First-principles data

When a sheet of MoVS3Te (space group Pm) (1 layer) is calculated with PBE+D3(BJ) (remark: doubtful), the WF is 5.8 eV.